[r2SCAN-D4//ωB97X-D3(BJ)] gas-phase ion-pair formation e⁻ + Si(OH)3(OEt) → Si(OH)3⁻ + OEt⁺ (rearranged) + e⁻ (remark: not checked against measurements): thermochemical threshold energy at 0 K = 10.27 eV
[ωB97M-V//ωB97X-D3(BJ)] gaseous Zr(O)H⁻, anion of: hydridooxozirconium: ground-state spin multiplicity = 1
[B2GP-PLYP-D3(BJ)//ωB97X-D3(BJ)] gaseous Ta(NH2)2⁻, triplet, anion of: diamidotantalum (remark: the singlet is spin-contaminated, so the true gap is probably about twice this; spin-contaminated): electronic energy of the singlet relative to the triplet = 0.15 eV
[r2SCAN+rVV10] Si0.5Ge0.5(100)-(2×1), with one H on each dimer atom, after adsorbing 0.8 HCl per nm², 1.23 nm² cell (remark: a rebuilt layer, which a real surface needn't reach; one random arrangement of the alloy): mean Bader charge (added Cl bonded to 1 Si) = -0.79 e, mean Cl-Si bond length (added Cl bonded to 1 Si) = 2.082 Å
[r2SCAN+rVV10] Br/Ag(100) with 0.8 Br atoms nm⁻² adsorbed on the originally clean surface, removal of one surface atom as AgBr(g), 1.33 nm² surface cell (remark: not checked against measurements; an upper bound): removal energy (at the easiest site found, with any ligands taken from the surface) = 3.90 eV
[r2SCAN] low-density non-crystalline InGaZnO4 (mass density 4.75 g/cm³), Zn atom (bonded to 4 O at 1.89 to 2.07 Å), pristine, quenched model 7 (remark: such values missed their lab check; a learned potential made the glass): quadrupole coupling C_Q of ⁶⁷Zn = 24.4 MHz, field-gradient asymmetry η = 0.55
[CCSD(T)//ωB97X-D3(BJ)] the gas-phase dissociative electron attachment e⁻ + SnH2Br → SnHBr⁻ + H (remark: not checked against measurements): thermochemical threshold energy at 0 K = 0.07 eV
[transition-state theory on rev-vdW-DF2//r2SCAN+rVV10] Si(001) 2×1 surface, H-terminated away from the reaction site, with one As atom in the nearest top-layer site of the same kind not bonded to the reaction site, reaction SiHCl3(g) → SiHCl2* + Cl* (dissociative adsorption) at the two atoms of one dimer (bare Si and bare Si), H-free As, 2.36 nm² cell (remark: r2SCAN+rVV10 missed its lab check on barriers): log10 of the rate of crossing the barrier in s⁻¹ (from the gas at 1 Torr, per free site, 400 °C) = 2.0, log10 of the rate of crossing the barrier in s⁻¹ (from the gas at 1 Torr, per free site, 600 °C) = 1.9, log10 of the rate of crossing the barrier in s⁻¹ (from the gas at 1 Torr, per free site, 800 °C) = 1.8, log10 of the rate of crossing the barrier in s⁻¹ (from the gas at 1 Torr, per free site, 1000 °C) = 1.8, log10 of the rate constant of crossing the barrier in s⁻¹ (from the adsorbed state, 400 °C) = 10.4, log10 of the rate constant of crossing the barrier in s⁻¹ (from the adsorbed state, 600 °C) = 10.7